Simulation summary

RhCu₂Zn₅ (space group #12), neutral V(Rh), 32-atom supercell | DFT (r2SCAN) | average outward displacement of the defect's nearest neighbors -0.010 Å | maximum host-atom displacement Δr_max 0.043 Å
YW₄Cu₃O₁₂ (space group #204) | DFT-PBEsol | average volume per atom 10.7 Å³/atom